Computed values

ωB97X-D3(BJ) predicts that gaseous TaCl5(thf)⁺ (doublet, cation of: pentachloro(tetrahydrofuran)tantalum) has a shortest central atom–ligand distance d(Ta–Cl) of 2.235 angstrom, a longest center-to-ligand Ta–Cl distance of 2.449 angstrom, a Ta–O distance of 2.162 angstrom, a min ∠Cl-Ta-Cl of 62 °, a widest angle at tantalum between two Ta–Cl bonds of 155 ° and a smallest chlorine–tantalum–oxygen angle of 83 °.

ωB97X-D3(BJ) predicts that gaseous TaCl4(NH2)⁻ (doublet, anion of: amidotetrachlorotantalum) has a shortest central atom–ligand distance d(Ta–Cl) of 2.357 angstrom, a longest center-to-ligand Ta–Cl distance of 2.424 angstrom, a Ta–N distance of 1.961 angstrom, a min ∠Cl-Ta-Cl of 91 °, a widest angle at tantalum between two Ta–Cl bonds of 175 ° and a smallest chlorine–tantalum–nitrogen angle of 87 °.

ωB97X-D3(BJ) gives gaseous TaCl5(CO)⁺ (doublet, cation of: carbonylpentachlorotantalum) a shortest central atom–ligand distance d(Ta–Cl) of 2.212 angstrom, a longest center-to-ligand Ta–Cl distance of 2.432 angstrom, a Ta–C distance of 2.463 angstrom, a smallest carbon–tantalum–chlorine angle of 78 °, a ∠(C–Ta–Cl)_max of 175 ° and a min ∠Cl-Ta-Cl of 63 °.